Simulation summary

ZrHf₄ [I4/m] by HISS => density of states within about 0.2 eV of the Fermi energy 0.939 states/eV per atom
GaSbNP [P3m1] by DFT (r2SCAN) => density of states within about 0.2 eV of the Fermi energy 0.303 states/eV per atom